Simulation summary

Ag2 Al3 Cu3 Ni2 in Cm, no. 8, pressure: 6 GPa; r2SCAN; electronic density of states near the Fermi level (within about 0.2 eV): 0.360 states/eV per atom
NbSb6O12 in R-3, on the lattice of NbBi6O12; r2SCAN; mean nearest-neighbour (NN) spacing: 1.988 Å; avg. NN distance at the Sb site (7 neighbors): 2.525 Å
Gd1 O12 Ti4 Y3 in Pm, no. 6; HISS (remark: not the ground state); maximum site-projected spin moment: 6.941 Bohr magnetons
Sc5HfN6 in C2/m, -1.5% uniaxial strain along [100]; PET-OMAD-S (machine-learned potential); atomic volume: 11.0 Å^3/atom